Calculated properties

We ran HSE06 on orthorhombic Mo5WGe6Si6 (space group Amm2, No. 38) (remark: doubtful: it includes the strain energy of another functional's geometry) and found that its ΔE_mix vs. Fmm2 WGeSi and Fmm2 MoGeSi is -0.953 meV/atom.